- OH/H-terminated Si(100)-(2×1) (one of each per dimer, all OH on the same side of the dimer row), tricarbonyl(2,3-dimethylbutadiene)ruthenium adsorbed, 10 Pa gas pressure, 1.18 nm² cell: transition-state theory on r²SCAN+rVV10 (remark: not checked against measurements) log10(equilibrium coverage) of the molecularly adsorbed species at 250 °C, as a fraction of sites and with reactions neglected -8.3
- clean (100) surface of TiN, bis(ethylcyclopentadienyl)ruthenium adsorbed on a full inhibitor layer of benzaldehyde (bound by benzaldehyde → benzaldehyde*; 2.2 per nm²), less one molecule per cell,, 10 Pa gas pressure, 1.78 nm² cell: transition-state theory on r²SCAN+rVV10 (remark: not checked against measurements; with estimated vibrations) log10(equilibrium coverage) of the molecularly adsorbed species at 250 °C, as a fraction of sites and with reactions neglected -0.4
- β-Si3N4(0001) with 6.0 OH and 6.0 NH per nm², carrying the product of O-H* + Mo(MeCp)(CO)2(NO) → O-Mo(CO)2(NO)* + MeCpH, H2 adsorbed, 10 Pa gas pressure, 1.50 nm² cell: transition-state theory on HSE06-D3(BJ)//r²SCAN+rVV10 (remark: not checked against measurements; the precursor's own reaction is doubtful; the slab has a lower form) log10(equilibrium coverage) of the molecularly adsorbed species at 250 °C, as a fraction of sites and with reactions neglected -8.6
- a-SiO2 (4.1 OH/nm²), tris(methylcyclopentadienyl)yttrium adsorbed, 10 Pa gas pressure, 1.45 nm² cell: transition-state theory on rev-vdW-DF2//r²SCAN+rVV10 (remark: not checked against measurements; one patch of a glass that a learned potential made; the slab has a lower form) log10(equilibrium coverage) of the molecularly adsorbed species at 250 °C, as a fraction of sites and with reactions neglected -4.5
- clean copper (111) surface, tricarbonyl(trimethylenemethane)ruthenium adsorbed on a full inhibitor layer of butyltrihydroxysilane (bound by Si(nBu)(OH)3 → SiC4H11O3* + ½ H2; 5.4 per nm²), less one molecule per cell,, 10 Pa gas pressure, 1.48 nm² cell: transition-state theory on rev-vdW-DF2//r²SCAN+rVV10 (remark: not checked against measurements; the reference layer relaxed to a lower form; with estimated vibrations) log10(equilibrium coverage) of the molecularly adsorbed species at 250 °C, as a fraction of sites and with reactions neglected -11.3
- a-HfO2 (6.7 OH/nm²), tetraisopropoxohafnium adsorbed on a full inhibitor layer of bis(dimethylamino)dimethylsilane (bound by SiMe2(NMe2)2 + H* → SiC4H12N* + C2H7N; 1.7 per nm²), less one molecule per cell,, 10 Pa gas pressure, 1.19 nm² cell: transition-state theory on r²SCAN+rVV10 (remark: not checked against measurements; crowded by its periodic images; one patch of a glass that a learned potential made; with estimated vibrations) log10(equilibrium coverage) of the molecularly adsorbed species at 250 °C, as a fraction of sites and with reactions neglected -2.3
- clean ruthenium (0001) surface, bis(ethylcyclopentadienyl)ruthenium adsorbed on a full inhibitor layer of pinacolborane (bound by HBpin → BC6H12O2* + ½ H2; 2.5 per nm²), 10 Pa gas pressure, 1.57 nm² cell: transition-state theory on rev-vdW-DF2//r²SCAN+rVV10 (remark: not checked against measurements; with estimated vibrations) log10(equilibrium coverage) of the molecularly adsorbed species at 250 °C, as a fraction of sites and with reactions neglected -9.9
- clean tungsten (110) surface, Hf(NO3)4 adsorbed on a full inhibitor layer of butanethiol (bound by BuSH → C4H9S* + ½ H2; 6.1 per nm²), 10 Pa gas pressure, 1.48 nm² cell: transition-state theory on rev-vdW-DF2//r²SCAN+rVV10 (remark: not checked against measurements; the adsorbed precursor is ionized, so this holds only at about one per cell; with estimated vibrations) log10(equilibrium coverage) of the molecularly adsorbed species at 250 °C, as a fraction of sites and with reactions neglected -6.7